DFT results

We ran r2SCAN+SOC on Mg2Os2P in P4/mbm, #127 and found that its mean density of states in a window of roughly ±0.2 eV centred on EF is 0.233 states/eV per atom. We ran vdW-DF-cx on SrMgAl4 in P6/mmm, #191 (under uniaxial strain of +2% in the [11-20] direction) and found that its mean density of states in a window of roughly ±0.2 eV centred on EF is 0.494 states/eV per atom. We ran WC on AlB2-type titanium diboride and found that its mean density of states in a window of roughly ±0.2 eV centred on EF is 0.135 states/eV per atom. When HfV3 in Fm-3m, #225 is calculated with r2SCAN+SOC, the mean density of states in a window of roughly ±0.2 eV centred on EF is 1.604 states/eV per atom and the mean Fermi velocity ⟨vF⟩ is 3.446 10⁵ m/s. We ran DFT-r2SCAN on TiP-type HfP in P63/mmc and found that its mean density of states in a window of roughly ±0.2 eV centred on EF is 0.255 states/eV per atom. We ran HSE06+D3(BJ) on TaReS2Se2 in P3m1, #156 and found that its mean density of states in a window of roughly ±0.2 eV centred on EF is 0.512 states/eV per atom. We ran DFT-PBEsol on Y4AsP2Se in P2/m (+1.5% biaxial strain in the (001) plane) and found that its mean density of states in a window of roughly ±0.2 eV centred on EF is 0.213 states/eV per atom, its E_strained − E_unstrained is 4.931 meV per atom and its mean biaxial stress (tension positive) is 2.289 GPa. When W3Ti in Pm-3n, #223 is calculated with DFT-PBEsol, the mean density of states in a window of roughly ±0.2 eV centred on EF is 1.072 states/eV per atom, the Hill shear modulus is 98.88 GPa, the polycrystalline Young's modulus (Hill) is 263.4 GPa, the c11 is 508.4 GPa, the c12 is 137.7 GPa and the c44 is 63.12 GPa. We ran optB88-vdW on ZnPd2In in Fm-3m, #225 and found that its mean density of states in a window of roughly ±0.2 eV centred on EF is 0.369 states/eV per atom and its mean Fermi velocity ⟨vF⟩ is 9.886 10⁵ m/s. We ran DFT-PBEsol on ZrAgGa2 in P4/mmm, #123 and found that its mean density of states in a window of roughly ±0.2 eV centred on EF is 0.354 states/eV per atom and its mean Fermi velocity ⟨vF⟩ is 6.311 10⁵ m/s. When Ti2PtPdGa2 in P-6m2, #187 is calculated with DFT-r2SCAN, the mean density of states in a window of roughly ±0.2 eV centred on EF is 0.590 states/eV per atom, the direction-averaged ωp is 5.317 eV, the ħω_p,ab is 3.675 eV, the Drude plasma frequency for light polarized along c is 7.601 eV, the (ρλ)_avg over directions is 9.507 10⁻¹⁶ Ω m² and the product of resistivity and electron mean free path in the ab plane is 18.78 10⁻¹⁶ Ω m². We ran DFT-r2SCAN on InRuAs in P-62m, #189 (lattice parameters set to MgRuAs values) and found that its mean density of states in a window of roughly ±0.2 eV centred on EF is 0.570 states/eV per atom. We ran DFT-PBEsol on NiCu2In4 in R-3m, #166 (+3% biaxial (0001) strain at constant perpendicular cell length) and found that its mean density of states in a window of roughly ±0.2 eV centred on EF is 0.451 states/eV per atom, its E_strained − E_unstrained is 17.14 meV per atom and its mean biaxial stress (tension positive) is 4.527 GPa. We ran HISS on Zr4AgGa in I422, #97 (under uniaxial strain of -0.8% in the [100] direction) and found that its mean density of states in a window of roughly ±0.2 eV centred on EF is 0.763 states/eV per atom. We ran DFT-r2SCAN on CaPdNiP2 in I-4m2, #119 (under uniaxial strain of +1.2% in the [001] direction) and found that its mean density of states in a window of roughly ±0.2 eV centred on EF is 0.428 states/eV per atom, its E_strained − E_unstrained is 1.237 meV per atom and its σ_uniaxial (tensile > 0) is 1.997 GPa. We ran DFT-r2SCAN on Hf3O in R-3c, #167 and found that its mean density of states in a window of roughly ±0.2 eV centred on EF is 0.276 states/eV per atom. When LaPd2In in R-3m, #166 is calculated with LDA+SOC, the mean density of states in a window of roughly ±0.2 eV centred on EF is 0.544 states/eV per atom and the mean Fermi velocity ⟨vF⟩ is 5.442 10⁵ m/s. When PdAlTe4 in C2/m, #12 ((001) plane strained biaxially by -0.8%) is calculated with DFT-r2SCAN, the mean density of states in a window of roughly ±0.2 eV centred on EF is 0.429 states/eV per atom. We ran SOGGA on Ca3La2 in R-3m, #166 and found that its mean density of states in a window of roughly ±0.2 eV centred on EF is 1.363 states/eV per atom. When Hg2Al in P21/m is calculated with DFT (LDA), the mean density of states in a window of roughly ±0.2 eV centred on EF is 0.342 states/eV per atom. When Co2PdPt5 in I4/mmm, #139 (under uniaxial strain of +2.4% in the [001] direction) is calculated with WC, the mean density of states in a window of roughly ±0.2 eV centred on EF is 1.496 states/eV per atom, the DOS spin polarization near EF is -51.15 % and the maximum spin magnetic moment on a single atom is 1.993 μB. When AgInSeTe in R3m, #160 is calculated with DFT-r2SCAN, the mean density of states in a window of roughly ±0.2 eV centred on EF is 0.051 states/eV per atom. We ran BLYP on Ca2ZnAuN in P4/mmm, #123 and found that its mean density of states in a window of roughly ±0.2 eV centred on EF is 0.594 states/eV per atom. We ran DFT-PBEsol on Ta5Si in Cmmm, #65 and found that its mean density of states in a window of roughly ±0.2 eV centred on EF is 0.757 states/eV per atom, its direction-averaged ωp is 3.808 eV and its (ρλ)_avg over directions is 13.94 10⁻¹⁶ Ω m².